First-principles data

Within r2SCAN+U, melilite-type K2CoV2O7 is found to have an n-type DOS effective mass of 13 mₑ, a conduction band effective density of states N_c at 300 K of 1.1e+21 cm⁻³, an energy difference from the first conduction band to the next with the same spin of 0.00 eV, an absolute energy difference between the majority- and minority-spin conduction band edges of 0.07 eV, a valence-band hole effective mass of 11 mₑ and a valence-band density-of-states effective mass of 9.6 mₑ.
Within DFT-r2SCAN, K2NpSbO6 (space group Fm-3m, cubic) is found to have an n-type DOS effective mass of 2.2 mₑ, a conduction band effective density of states N_c at 300 K of 8.3e+19 cm⁻³, an energy difference from the first conduction band to the next with the same spin of 0.55 eV, an absolute energy difference between the majority- and minority-spin conduction band edges of 1.06 eV, a valence-band hole effective mass of 2.6 mₑ and a valence-band density-of-states effective mass of 1.6 mₑ.
KIn2I3 (space group I4/mmm, tetragonal) was studied in r2SCAN+rVV10, where its n-type DOS effective mass equals 1.0 mₑ, its conduction band effective density of states N_c at 300 K equals 2.6e+19 cm⁻³, its energy offset of the second conduction band from the first equals 0.10 eV, its valence-band hole effective mass equals 0.39 mₑ, its valence-band density-of-states effective mass equals 1.3 mₑ and its hole effective density of states (Nv) at 300 K equals 3.7e+19 cm⁻³.
Ba5GaRh2O11 (space group Pnma) was studied in DFT-r2SCAN, where its n-type DOS effective mass equals 8.8 mₑ, its conduction band effective density of states N_c at 300 K equals 6.5e+20 cm⁻³, its energy difference from the first conduction band to the next with the same spin equals 0.00 eV, its absolute energy difference between the majority- and minority-spin conduction band edges equals 2.07 eV, its valence-band hole effective mass equals 8.1 mₑ and its valence-band density-of-states effective mass equals 5.0 mₑ.